First-principles data

stack of nitrided SiO2 on 4H-SiC(11-20), IF2 by DFT (r2SCAN) (remark: one small model of the interface; the same calculation in HSE06 missed its lab check) → valence band offset (VBM of 4H-SiC less that of amorphous SiO2) 2.16 eV, conduction band offset (CBM of amorphous SiO2 less that of 4H-SiC) 1.60 eV
SiO2 (amorphous, ordinary density, from bond switching), one CH4 molecule, transition state with closest guest–host pair H···O at 2.18 Å, in one cell's bottleneck, bounded by a ring of 8 Si plus 8 O and centred 2.13 Å from the nearest atom of the glass without the guest by r²SCAN+rVV10 (remark: the glass is a bond-switching model) → ω_harm of the guest (highest mode, fixed host) 3230 cm⁻¹, guest harm. vib. freq. (2nd highest, glass fixed) 3210 cm⁻¹, 3rd highest harmonic frequency of the guest (host atoms fixed) 3170 cm⁻¹, 4th highest harmonic frequency from the guest-only partial Hessian 3070 cm⁻¹, 5th highest harmonic frequency from the guest-only partial Hessian 1580 cm⁻¹, 6th highest harmonic frequency from the guest-only partial Hessian 1560 cm⁻¹
amorphous Al2O3 with 7.2 OH per nm², reaction BuPO3H2 → O2P(OH)Bu* + H* (by O-H scission; BuPO3H2 = butylphosphonic acid), 1.11 nm² cell by rev-vdW-DF2//r²SCAN+rVV10 (remark: r2SCAN+rVV10 missed its lab check on barriers; one patch of a glass that a learned potential made; other bonds change too; the slab has a lower form) → activation energy E_a referenced to the adsorbed state 0.83 eV, saddle-point energy relative to the isolated reactants -1.57 eV
aluminium nitride [P6_3mc], (10-10) cleavage with H occupying interstitial sites on the fracture plane, wurtzite, 12.95 H atoms/nm² (2 per primitive surface cell), charge-neutral supercell, cleaved across an interlayer spacing of 1.79 Å, both faces terminated by Al and N by r²SCAN+rVV10 on r²SCAN geometries (remark: not checked against measurements; may depend on the slab's thickness; the guests' form in the crystal is probably only metastable) → change in relaxed work of separation per H atom (bulk-to-surface segregation energy, negative if embrittling) -2.21 eV, relative change in relaxed work of separation with respect to the pure crystal -87.5 %, energy per unit cross-sectional area to cleave into two relaxed surfaces 0.657 J/m²
elementary step *Al(CH3)3Cl + *MoCl4 → *Al(CH3)2Cl + *Mo(CH3)Cl4 on the Mo(321) surface by RPBE//rev-vdW-DF2 (remark: this method puts whole depositions too far uphill) → reaction energy for separately adsorbed reactants and products -0.45 eV
structurally rearranged OH-functionalized amorphous Ta2O5 that has adsorbed 4.7 HF molecules per square nanometer, removal of one surface atom as TaF5(g), surface unit cell of 1.27 nm² by HSE06//r²SCAN+rVV10 (remark: not checked against measurements; a rebuilt layer, which a real surface needn't reach; an upper bound; one patch of a glass that a learned potential made) → ΔE_rem (minimum over sites found, any ligands supplied by the surface) 3.87 eV
vanadium disilicide [P6_222], isolated 0.42 nm thick (0001) slab, [11-20] transport, 2 ML slab, 300 K by PBEsol on rescaled r²SCAN geometries (remark: not checked against measurements) → ballistic conductance per unit width for a Fermi level shift of -0.2 eV 2.83 G₀/nm, ballistic conductance per unit width for a Fermi level shift of -0.1 eV 2.19 G₀/nm, ballistic conductance per unit width for a Fermi level shift of +0.1 eV 2.97 G₀/nm, ballistic conductance per unit width for a Fermi level shift of +0.2 eV 3.75 G₀/nm
low-density amorphous InGaZnO4 (mass density 5.53 g/cm³) containing an O_i defect, site forming a peroxide in charge state 0, one O bonded to Ga (1.99 Å) and two Zn (2.10 and 2.43 Å), the other to two Zn (1.98 and 2.01 Å) by HSE06 (relaxed in HSE06) (remark: a learned potential made the glass; not checked against measurements, and a related check on crystals missed; one site in one model) → effective electron correlation energy (U) -0.78 eV
aqueous conversion of [WO2(HPO4)(H2PO4)(OH)(H2O)]²⁻ (distorted octahedral, singlet, ligand bound by 2 phosphoryl O, protonated at phosphoryl O ×3) to [WO2(H2PO4)(PO4)(H2O)]²⁻ (octahedral, singlet, ligand bound by 3 phosphoryl O, protonated at phosphoryl O ×2), balanced by liquid water; ligand, in any protonation state: phosphate by r²SCAN-D4/SMD//B3LYP-D4 with no outer waters (remark: not checked against measurements) → change in standard Gibbs free energy at 25 °C 19.0 kJ mol⁻¹
ScCu2Si2 [I4/mmm], (100)-oriented single crystal, current in the (100) plane at 90° to [010], completely diffuse boundary scattering at the surfaces by r²SCAN + a Boltzmann size-effect model (remark: not checked against measurements; its bulk resistivity comes from a calculation that missed its lab check) → square-wire resistivity at 295 K and 5 nm linewidth 48.9 μΩ·cm, square-wire resistivity at 295 K and 10 nm linewidth 29.4 μΩ·cm, square-wire resistivity at 295 K and 20 nm linewidth 19.6 μΩ·cm
the aqueous cleavage of the Si-N bond of Si(NH2)3-NHSiH3 (a cluster model of silicon nitride) by HF2⁻, 3 further explicit waters, etchant at 1 mol/L, associative path by ωB97M-V/C-PCM//B3LYP-D4 (remark: this method missed its lab check; in ωB97M-V/SMD it lies below a neighboring minimum, so is no barrier from that side) → relative free energy of the second transition structure (H transfer) at 25 °C, with the sum of the isolated reactants set to zero 41.1 kJ mol⁻¹
gas-phase electron-impact dissociative ionization e + IrF(CO) → IrF⁺ + CO + 2e by ωB97M-V//ωB97X-D3(BJ) (remark: not checked against measurements) → minimum energy thermochemically required for the reaction at 0 K 11.89 eV
elemental rhodium [Fm-3m], isolated 0.66 nm thick (111) slab, 3 layers of atoms, upper face decorated with ordered oxygen adatoms (8 nm⁻²), J ∥ [1-21], T = 300 K by PBEsol on rescaled r²SCAN geometries (remark: not checked against measurements; functionals differ widely on its moments) → ballistic conductance per unit width for a Fermi level shift of -0.2 eV 14.0 G₀/nm, ballistic conductance per unit width for a Fermi level shift of -0.1 eV 12.9 G₀/nm, ballistic conductance per unit width for a Fermi level shift of +0.1 eV 13.2 G₀/nm, ballistic conductance per unit width for a Fermi level shift of +0.2 eV 13.0 G₀/nm
zinc blende GeSi [F-43m], Pb_Si defect, ordered structure, neutral charge state by HSE06 (partly with r²SCAN force constants) + T-matrix and Boltzmann transport (remark: the same calculation in r2SCAN missed its lab check; the real, disordered material conducts heat much less well) → phononic thermal conductivity at 300 K with 1 × 10¹⁷ defects per cubic centimeter 130 W/(m·K), lattice thermal conductivity (LTC) with 1 × 10^18 defects/cm^3 at T = 300 K 116 W/(m·K), κ_L at 300 K with 1 × 10¹⁹ defects/cm³ 86.2 W/(m·K), lattice contribution to the thermal conductivity at 300 K with 1 × 10²⁰ defects per cm³ 41.4 W/(m·K), lattice thermal conductivity κ_L (300 K, 1e21 defects/cm³) 13.3 W/(m·K)
gas-phase ion-pair formation e⁻ + AlEt3 → AlEt2⁺ + C2H5⁻ + e⁻ by CCSD(T)//ωB97X-D3(BJ) (remark: not checked against measurements) → minimum energy thermochemically required for the reaction at 0 K 9.58 eV
GaAl7N8 [Cm], C_Al defect, atomically ordered alloy, substitution at the 4b Wyckoff site, 4 neighbouring N atoms, average site–N distance 1.89 Å by r²SCAN with HSE06 band edges (remark: such peaks were too low in GaN; this method missed its lab check on levels) → vertical emission energy for radiative hole capture by the 0 state 2.61 eV